First-principles data

According to r2SCAN+rVV10, ZrO2 in the tetragonal P42/nmc phase (epitaxial constraint: polar phase (001), biaxial strain +2%, orientation chosen by lowest energy for this phase) (remark: the tetragonal cell is distorted, and is tetragonal only on average) has a mean Bader charge of Zr of 2.68 e and a mean Bader charge of O of -1.34 e.